DFT results

r²SCAN run on Cs2AuAs in Cmcm, neutral Au monovacancy, 32-atom cell finished: mean outward displacement of first-shell atoms from the defect site = 0.132 Å, maximum atomic displacement in the host lattice = 0.134 Å